Computed values

We ran PBEsol on Cd4Zn6TeS3Se6 (Pm) and found that its formation energy is -0.6 eV per atom.
When monoclinic Mg$_2$VBr$_6$ (C2/m) is calculated with r²SCAN (remark: doubtful: it includes the strain energy of another functional's geometry), the formation energy is -1.7 eV per atom.
When Ta3NbW4 (I4mm) is calculated with WC (remark: doubtful: it includes the strain energy of another functional's geometry), the formation energy is -0.1 eV per atom.
We ran SevenNet-l3i5 (machine-learned potential) on a two-dimensional (2D) nanosheet of orthorhombic TaMoS$_3$Se (Pmc2$_1$) (1-layer) (remark: doubtful: it includes the strain energy of another functional's geometry) and found that its formation energy is -0.9 eV per atom.
When monoclinic Cu$_3$AgHf$_2$P$_4$ (Cm) is calculated with PET-OMat-S (machine-learned potential), the formation energy is -0.5 eV per atom.
When monoclinic Sn$_6$SSe$_5$ (C2/m) is calculated with LDA (remark: doubtful: it includes the strain energy of another functional's geometry), the formation energy is -0.4 eV per atom.
We ran r2SCAN+rVV10+SOC on Hg2Zn3Te5 (Cm) (remark: doubtful: it includes the strain energy of another functional's geometry) and found that its formation energy is -0.4 eV per atom.
When Sr3CaPd4Cu2Ge6 (Cm) is calculated with PBEsol, the formation energy is -0.6 eV per atom.
We ran rev-vdW-DF2 on cubic Ti$_2$Ni (Fd-3m) (remark: doubtful: it includes the strain energy of another functional's geometry) and found that its formation energy is -0.3 eV per atom. Experiment gives Ti2Ni (Fd-3m) a formation enthalpy of -20 kcal/mol (298 K).
When a sheet of Sc2O2ClBr (Pmm2) (1 layer) is calculated with SevenNet-0+D3(BJ) (machine-learned potential), the formation energy is -3.0 eV per atom.
When orthorhombic GaAl$_4$PSb$_4$ (Imm2) is calculated with r²SCAN, the formation energy is -0.3 eV per atom.
When NbPt2Se2STe3 (Cm) is calculated with r2SCAN+rVV10, the formation energy is -0.5 eV per atom.
When orthorhombic ScGeSe$_3$ (Cmc2$_1$) is calculated with PET-OMat-S (machine-learned potential) (remark: doubtful: it includes the strain energy of another functional's geometry), the formation energy is -0.9 eV per atom.
We ran r²SCAN on rhombohedral TiPt$_2$Al$_4$ (R-3m) and found that its formation energy is -0.9 eV per atom.
We ran optPBE-vdW on a two-dimensional (2D) nanosheet of monoclinic Hf$_3$Zr$_2$S$_8$Te$_2$ (Cm) (1-layer) (remark: doubtful: it includes the strain energy of another functional's geometry) and found that its formation energy is -1.5 eV per atom.
When monoclinic Zn$_{10}$STe$_9$ (Cm) is calculated with MACE-MPA-0 (machine-learned potential), the formation energy is -0.5 eV per atom.
We ran rMS-RPBEl on tetragonal Cs$_2$GeF$_2$Cl$_4$ (I4/mmm) (remark: doubtful: it includes the strain energy of another functional's geometry) and found that its formation energy is -1.8 eV per atom.
When tetragonal BaMnFeP$_2$ (I-4m2) is calculated with PBEsol, the formation energy is -0.9 eV per atom.
When monoclinic AlIn$_5$Ga$_2$Te$_4$Se$_4$ (Pm) is calculated with r2SCAN+D4 (remark: doubtful: it includes the strain energy of another functional's geometry), the formation energy is -0.5 eV per atom.
We ran PET-OMat-S (machine-learned potential) on monoclinic Sn$_2$Ge$_6$S$_4$TeSe$_3$ (Cm) and found that its formation energy is -0.2 eV per atom.
When rhombohedral H$_6$SeSBr$_2$ (R3m) is calculated with RPA@r2SCAN, the formation energy is -0.2 eV per atom.
When hexagonal MgYAg (P-62m) is calculated with BEEF-vdW, the formation energy is -0.3 eV per atom.
When monoclinic SrCa$_3$Au$_2$Zn$_6$ (Pm) is calculated with LDA (remark: doubtful: it includes the strain energy of another functional's geometry), the formation energy is -0.4 eV per atom.
We ran r²SCAN on a two-dimensional (2D) nanosheet of monoclinic Hf$_3$ZrSe$_6$Te$_2$ (Cm) (1-layer) (remark: doubtful: it includes the strain energy of another functional's geometry) and found that its formation energy is -1.4 eV per atom.